hexagonal close-packed Ir, neutral Ir self-interstitial, 36-atom cell, from the pure elements by MEAM (force field) => defect formation energy 18.15 eV
ordered VTa0.5Nb0.5O4 (Pm) by r²SCAN+rVV10 (remark: doubtful: it includes the strain energy of another functional's geometry) => energy relative to the composition-weighted average of VNbO4 and VTaO4 in their Pmn21 forms -5.695 meV/atom
ThAgPO, slab cut parallel to the (100) plane, about 8 Å thick (on the ordered crystal's own axes), with Zr for the outermost Th by PBEsol => valence band maximum below the vacuum level 3.92 eV
TiSi (Cmmm), (010) surface plane, 16.5 Å film by PBEsol => WF 3.66 eV
LaAl3, (0001) film, about 9 Å thick, with Au for the outermost Al by HSE06 => calculated VBM–CBM gap 0.00 eV
Na2LiN3C3O3 (Cm) by PBEsol => electron effective mass 0.67 m0
ordered SnSe1.25S0.75 (Cm), neutral antisite Se on the Sn sublattice (next to 3 S and 3 Se), 24-atom cell by HSE06@PBE => calculated largest energy gap near the Fermi level 1.088 eV, calculated energy of the lowest unoccupied state relative to the highest occupied state 1.088 eV
α-quartz SiO2 (P3121), (10-10) surface, 10.0 Å film by PBEsol => calculated VBM–CBM gap 3.88 eV [experiment: bulk SiO2 (α-quartz, P3121): band gap 8.9 eV]